DFT results

1. amorphous InGaZnO₄ with a low mass density of 5.24 g cm⁻³, O atom (of a hydroxyl; neighbours Zn at 1.97 Å (which has 4 O), In at 2.12 Å (4 O), In at 2.49 Å (6 O); H at 0.975 Å; 0.97 Å from the defect) at interstitial H (charge +1; as a hydroxyl; nearest metals Zn at 2.4 Å, In at 2.6 Å, In at 2.9 Å, In at 3.1 Å and Ga at 3.2 Å): HSE06 ΔSCF on r2SCAN geometries (remark: a learned potential made the glass; without the cell's charged background, about 0.2 eV higher per unit of positive charge) O 1s core-level binding energy shift relative to the O average in the defect-free film 1.94 eV